formula & system & theory & remark & result \\
\hline
OH-functionalized Si(100)-(2×1) with one OH/H pair on each dimer, identically oriented throughout the row & reaction O-H* + BCl3 → O-BCl2* + HCl (first ligand exchange), 1.18 nm² cell & HSE06-D3(BJ)//r2SCAN+rVV10 & its k-points omit Γ, so the gap may be too wide & calculated gap between the highest occupied and lowest unoccupied levels of the unreacted thin slab (surface states included) 1.99 eV; highest occupied level of the slab relative to the vacuum level before the reaction -5.25 eV; lowest unoccupied energy level of the starting slab with respect to vacuum -3.26 eV; calculated band gap of the thin slab at the transition state (surface states included) 1.99 eV; calculated E$_{gap}$ (thin slab, incl. surface states, after reaction, any gas product removed) 2.00 eV; vacuum-referenced highest occupied level of the reacted slab once any volatile product has desorbed -5.58 eV \\
OH-terminated α-quartz SiO$_{2}$(0001) (geminal silanols, 9.7 OH/nm²) & etch step (*O)2SiF2 + FNO(g) → (*O)SiF3 + *ONO (FNO breaking the Si-O back bond), 1.44 nm² cell & HSE06-D3(BJ)//r2SCAN+rVV10 & - & calculated gap between the highest occupied and lowest unoccupied levels of the thin slab before reaction, including surface states 7.41 eV; highest occupied level of the slab relative to the vacuum level before reaction -9.11 eV; pre-reaction lowest unoccupied energy level of the slab with respect to vacuum -1.70 eV; calculated band gap of the thin slab with adsorbed products, including surface states 4.79 eV \\